Simulation summary

RPBE gives Ni2LaGeSb [P4/nmm] (remark: −0.80 eV on another face) a RPBE adsorption energy difference ΔE_H − ΔE_CH3 of -1.23 eV.

RPBE gives CrB-type tantalum monoboride a RPBE adsorption energy difference ΔE_H − ΔE_CH3 of -0.80 eV.